Computed values

Q: What does HSE06 on r2SCAN geometries give for a Ga atom (neighbours O at 1.83, 1.84 and 1.84 Å; H at 1.68 Å; nearest metal Zn at 3.01 Å; 1.68 Å from the defect) at an O vacancy holding one H (charge -1; as H on metal; the missing O was bonded to 2 Ga and 1 Zn; nearest metals Zn at 1.6 Å, Ga at 1.8 Å, Zn at 3.0 Å, Ga at 3.2 Å and Zn at 3.3 Å) in amorphous Ga-Zn oxide (Ga:Zn = 1:2) (remark: such values missed their lab check; a learned potential made the glass; metals trap two of the electrons, and in HSE06 such forms are almost never as stable as charge +1)?
A: The quadrupole interaction constant C_Q of the ⁷¹Ga nucleus is 15.2 MHz and the quadrupolar asymmetry parameter ηQ is 0.40.

Task: estimate the HSE06 on r2SCAN geometries result for a Ga atom (bonded to 4 O; to 5 O without the defect; 2.11 Å from the defect) at an O vacancy (charge +2; the missing O was bonded to 4 Ga; nearest metals Ga at 2.1 Å, Ga at 2.1 Å, Ga at 2.1 Å, Ga at 2.2 Å and Ga at 3.3 Å) in amorphous oxide of In and Ga in the atomic ratio 1:2 (remark: such values missed their lab check; a learned potential made the glass).
Answer: quadrupole interaction constant C_Q of the ⁷¹Ga nucleus 18.6 MHz

Q: What does LAK on r2SCAN geometries give for a Ga atom (bonded to 4 O; 2.80 Å from the defect) at interstitial H (charge -1; as a hydroxyl; nearest metals Ga at 2.4 Å, Zn at 2.5 Å, Ga at 2.8 Å, Ga at 2.9 Å and In at 3.0 Å) in amorphous indium gallium zinc oxide with an atomic ratio of In:Ga:Zn = 4:2:3 (remark: such values missed their lab check; a learned potential made the glass; it may ionize in a larger cell; metals trap two of the electrons, and in HSE06 such forms are almost never as stable as charge +1; includes a lasting rearrangement of the glass)?
A: The quadrupole interaction constant C_Q of the ⁷¹Ga nucleus is 12.9 MHz.

Q: What does r2SCAN give for a Ga atom (bonded to 5 O; 3.05 Å from the defect) at interstitial H (charge -1; as a hydroxyl; nearest metals In at 2.4 Å, In at 2.6 Å, In at 2.7 Å, In at 2.8 Å and Ga at 3.1 Å) in amorphous oxide of In and Ga in the atomic ratio 2:1 (remark: such values missed their lab check; a learned potential made the glass; metals trap two of the electrons, and in HSE06 such forms are almost never as stable as charge +1)?
A: The quadrupole interaction constant C_Q of the ⁷¹Ga nucleus is 15.4 MHz and the quadrupolar asymmetry parameter ηQ is 0.73.

Q: What does r2SCAN give for a Ga atom (bonded to 4 O; 3.48 Å from the defect) at an O vacancy holding one H (charge -1; as H on metal; the missing O was bonded to 2 In and 1 Ga; nearest metals Zn at 1.7 Å, In at 2.0 Å, In at 2.5 Å, Zn at 3.0 Å and Ga at 3.5 Å) in a-InGaZnO₄ model prepared by cooling at 270 K/ps (remark: such values missed their lab check; a learned potential made the glass; it may ionize in a larger cell; metals trap two of the electrons, and in HSE06 such forms are almost never as stable as charge +1)?
A: The quadrupole interaction constant C_Q of the ⁷¹Ga nucleus is 19.4 MHz and the quadrupolar asymmetry parameter ηQ is 0.74.

Task: estimate the r2SCAN result for a Ga atom (bonded to 5 O; 2.57 Å from the defect) at interstitial H (charge +1; as a hydroxyl; nearest metals Zn at 2.4 Å, Ga at 2.6 Å, Ga at 2.6 Å, Zn at 2.8 Å and Zn at 2.8 Å) in amorphous oxide of Ga and Zn in the atomic ratio 5:1 (remark: such values missed their lab check; a learned potential made the glass).
Answer: quadrupole interaction constant C_Q of the ⁷¹Ga nucleus 8.4 MHz and quadrupolar asymmetry parameter ηQ 0.52

Q: What does LAK on r2SCAN geometries give for a Ga atom (bonded to 4 O; 2.39 Å from the defect) at an O vacancy (charge +2; the missing O was bonded to 3 Ga; nearest metals Ga at 2.4 Å, Ga at 2.5 Å, Ga at 2.6 Å, Ga at 2.8 Å and Zn at 3.0 Å) in amorphous Ga-Zn oxide (Ga:Zn = 2:1) (remark: such values missed their lab check; a learned potential made the glass; includes a lasting rearrangement of the glass)?
A: The quadrupole interaction constant C_Q of the ⁷¹Ga nucleus is -18.3 MHz.

Task: estimate the LAK on r2SCAN geometries result for a Ga atom (bonded to 4 O; 2.56 Å from the defect) at an O vacancy (charge +2; the missing O was bonded to 1 In and 2 Ga; nearest metals Ga at 2.3 Å, In at 2.5 Å, Ga at 2.6 Å, In at 3.1 Å and In at 3.6 Å) in amorphous indium gallium zinc oxide with an atomic ratio of In:Ga:Zn = 2:1:1 (remark: such values missed their lab check; a learned potential made the glass).
Answer: quadrupole interaction constant C_Q of the ⁷¹Ga nucleus 22.8 MHz

Q: What does LAK on r2SCAN geometries give for a Ga atom (bonded to 4 O; 3.06 Å from the defect) at interstitial H (charge -1; as H on metal; nearest metals Ga at 1.7 Å, Zn at 1.8 Å, Zn at 2.7 Å, Ga at 3.0 Å and Ga at 3.1 Å) in amorphous indium gallium zinc oxide with an atomic ratio of In:Ga:Zn = 2:2:1 (remark: such values missed their lab check; a learned potential made the glass; usually not the lowest form at this charge; the sign means little, as η is near 1)?
A: The quadrupole interaction constant C_Q of the ⁷¹Ga nucleus is -18.4 MHz.

Task: estimate the LAK on r2SCAN geometries result for a Ga atom (bonded to 4 O; 2.63 Å from the defect) at interstitial H (charge -1; as a hydroxyl; nearest metals Ga at 2.3 Å, In at 2.5 Å, Ga at 2.6 Å, In at 2.8 Å and Ga at 2.9 Å) in amorphous indium gallium zinc oxide with an atomic ratio of In:Ga:Zn = 1:2:1 (remark: such values missed their lab check; a learned potential made the glass; it may ionize in a larger cell; metals trap two of the electrons, and in HSE06 such forms are almost never as stable as charge +1; includes a lasting rearrangement of the glass).
Answer: quadrupole interaction constant C_Q of the ⁷¹Ga nucleus -16.3 MHz

Q: What does r2SCAN with semicore states give for a Ga atom (bonded to 5 O at 1.89 to 2.03 Å) in amorphous indium gallium zinc oxide with an atomic ratio of In:Ga:Zn = 1:3:2 (defect-free, quenched sample 1) (remark: such values missed their lab check; a learned potential made the glass; the sign means little, as η is near 1)?
A: The quadrupole interaction constant C_Q of the ⁷¹Ga nucleus is 15.6 MHz.

Q: What does HSE06 on r2SCAN geometries give for a Ga atom (bonded to 4 O; 3.57 Å from the defect) at interstitial H (charge +1; as a hydroxyl; nearest metals Zn at 2.4 Å, Ga at 2.5 Å, Zn at 2.6 Å, Zn at 2.8 Å and Zn at 2.9 Å) in amorphous indium gallium zinc oxide with an atomic ratio of In:Ga:Zn = 1:3:6 (remark: such values missed their lab check; a learned potential made the glass)?
A: The quadrupole interaction constant C_Q of the ⁷¹Ga nucleus is 20.2 MHz.

Task: estimate the HSE06 on r2SCAN geometries result for a Ga atom (bonded to 5 O at 1.87 to 2.04 Å) (the higher in coupling of 2 such) in amorphous indium gallium zinc oxide with an atomic ratio of In:Ga:Zn = 1:4:1 (defect-free, quenched sample 1) (remark: such values missed their lab check; a learned potential made the glass).
Answer: quadrupole interaction constant C_Q of the ⁷¹Ga nucleus 20.9 MHz

Task: estimate the r2SCAN result for a Ga atom (bonded to 5 O; to 4 O without the defect; 3.16 Å from the defect) at an O vacancy holding one H (charge -1; as H on metal; the missing O was bonded to 1 In and 2 Zn; nearest metals Zn at 1.9 Å, Zn at 2.2 Å, In at 2.4 Å, In at 2.8 Å and Zn at 3.1 Å) in amorphous In-Ga-Zn oxide (In:Ga:Zn = 2:1:3) (remark: such values missed their lab check; a learned potential made the glass; it may ionize in a larger cell; metals trap two of the electrons, and in HSE06 such forms are almost never as stable as charge +1).
Answer: quadrupole interaction constant C_Q of the ⁷¹Ga nucleus 12.7 MHz and quadrupolar asymmetry parameter ηQ 0.77

Task: estimate the HSE06 on r2SCAN geometries result for a Ga atom (bonded to 4 O; 3.29 Å from the defect) at interstitial H (charge -1; as a hydroxyl; nearest metals Ga at 2.2 Å, Ga at 2.7 Å, Ga at 3.0 Å, Ga at 3.2 Å and Ga at 3.3 Å) in amorphous Ga₂O₃ (remark: such values missed their lab check; a learned potential made the glass; metals trap two of the electrons, and in HSE06 such forms are almost never as stable as charge +1; includes a lasting rearrangement of the glass).
Answer: quadrupole interaction constant C_Q of the ⁷¹Ga nucleus -15.0 MHz

Q: What does LAK on r2SCAN geometries give for a Ga atom (bonded to 4 O; 3.48 Å from the defect) at an O vacancy (charge 0; the missing O was bonded to 1 In, 1 Ga and 2 Zn; nearest metals In at 1.5 Å, Zn at 2.2 Å, Zn at 2.3 Å, Ga at 2.7 Å and Zn at 3.5 Å) in amorphous indium gallium zinc oxide with an atomic ratio of In:Ga:Zn = 1:1:2 (remark: such values missed their lab check; a learned potential made the glass)?
A: The quadrupole interaction constant C_Q of the ⁷¹Ga nucleus is 24.6 MHz.